amorphous Ge<sub>0.51</sub>Ti<sub>0.49</sub>O<sub>x</sub> / r²SCAN+rVV10 (remark: a learned potential made the glass) / density ρ: 3.841 g/cm^3 / Young's modulus: 71.861 GPa / ⟨CN_cation⟩: 4.740 / bond length averaged over all bonds: 1.839 Å / formation energy: -2.466 eV/atom